DFT results

[r²SCAN with HSE06's shift] amorphous B2O3/Al2O3-doped SiO2 (8.3 mol% B2O3 and 2.8 mol% Al2O3) (remark: a learned potential made the glass): computed Tauc gap = 8.05 eV, refractive index at 633 nm = 1.463
[r²SCAN with HSE06's shift] amorphous HfO2-Ta2O5-Al2O3-SiO2 (molar ratio 75.9:9.2:5.7:9.2) (remark: a learned potential made the glass): computed Tauc gap = 5.11 eV, refractive index at 633 nm = 2.007
[r²SCAN with HSE06's shift] amorphous La2O3-TeO2 (molar ratio 18.3:81.7) (remark: a learned potential made the glass): computed Tauc gap = 3.83 eV, refractive index at 633 nm = 2.061
[r²SCAN with HSE06's shift] amorphous Zr52Hf25La23 oxide (remark: a learned potential made the glass): computed Tauc gap = 5.25 eV, refractive index at 633 nm = 2.134
[r²SCAN with HSE06's shift] amorphous Si92Sr8 oxide (remark: a learned potential made the glass): computed Tauc gap = 7.21 eV, refractive index at 633 nm = 1.490
[r²SCAN with HSE06's shift] amorphous Ge40S20Se40 (remark: a learned potential made the glass; this method failed a lab check: Tauc gap, between like materials): computed Tauc gap = 1.42 eV
[r²SCAN with HSE06's shift] amorphous Ge42Se31As15Sb12 (remark: a learned potential made the glass; this method failed a lab check: Tauc gap, between like materials): computed Tauc gap = 0.583 eV
[r²SCAN with HSE06's shift] amorphous SiO2-P2O5 (molar ratio 85.7:14.3) (remark: a learned potential made the glass): computed Tauc gap = 7.96 eV, refractive index at 633 nm = 1.470
[r²SCAN with HSE06's shift] amorphous SiO2-ZnO (molar ratio 72:28) (remark: a learned potential made the glass): computed Tauc gap = 4.88 eV, refractive index at 633 nm = 1.538
[r²SCAN with HSE06's shift] amorphous Te66Sb14Ge12Ga8 (remark: a learned potential made the glass; this method failed a lab check: Tauc gap, between like materials): computed Tauc gap = 0.676 eV
[r²SCAN with HSE06's shift] amorphous LaO1.04N0.31 (remark: a learned potential made the glass): computed Tauc gap = 2.95 eV, refractive index at 633 nm = 2.280
[r²SCAN with HSE06's shift] amorphous Se46S42Si12 (remark: a learned potential made the glass; this method failed a lab check: Tauc gap, between like materials): computed Tauc gap = 1.85 eV
[r²SCAN with HSE06's shift] amorphous La2O3-HfO2 (molar ratio 46:54) (remark: a learned potential made the glass): computed Tauc gap = 5.25 eV, refractive index at 633 nm = 2.067
[r²SCAN with HSE06's shift] amorphous Al54Ta25La14Si7 oxide (remark: a learned potential made the glass): computed Tauc gap = 5.26 eV, refractive index at 633 nm = 1.824
[r²SCAN with HSE06's shift] amorphous Nb2O5-doped HfO2 (13 mol% Nb2O5) (remark: a learned potential made the glass): computed Tauc gap = 4.54 eV, refractive index at 633 nm = 2.126
[r²SCAN with HSE06's shift] amorphous Ge42Se34As24 (remark: a learned potential made the glass; this method failed a lab check: Tauc gap, between like materials): computed Tauc gap = 0.662 eV
[r²SCAN with HSE06's shift] amorphous Si45Al37B18 oxynitride with 21% N (remark: a learned potential made the glass): computed Tauc gap = 5.57 eV, refractive index at 633 nm = 1.647
[r²SCAN with HSE06's shift] amorphous Ta2O5-ZrO2-Sc2O3 (molar ratio 55.7:36.1:8.2) (remark: a learned potential made the glass): computed Tauc gap = 4.73 eV, refractive index at 633 nm = 2.134
[r²SCAN with HSE06's shift] amorphous Se41Ge34Te25 (remark: a learned potential made the glass; this method failed a lab check: Tauc gap, between like materials): computed Tauc gap = 0.872 eV
[r²SCAN with HSE06's shift] amorphous Hf0.62Zr0.38O0.86N0.76 (remark: a learned potential made the glass): computed Tauc gap = 2.92 eV, refractive index at 633 nm = 2.512
[r²SCAN with HSE06's shift] amorphous Ta79Hf21 oxide (remark: a learned potential made the glass): computed Tauc gap = 4.72 eV, refractive index at 633 nm = 2.091
[r²SCAN with HSE06's shift] amorphous SiO2-B2O3-SrO-ZrO2 (molar ratio 57.5:14.9:16.1:11.5) (remark: a learned potential made the glass): computed Tauc gap = 6.13 eV, refractive index at 633 nm = 1.576
[r²SCAN with HSE06's shift] amorphous La0.66Al0.34O1.17N0.22 (remark: a learned potential made the glass): computed Tauc gap = 3.93 eV, refractive index at 633 nm = 2.061
[r²SCAN with HSE06's shift] amorphous Al2O3-SiO2-P2O5 (molar ratio 27.6:50.7:21.6) (remark: a learned potential made the glass): computed Tauc gap = 7.11 eV, refractive index at 633 nm = 1.494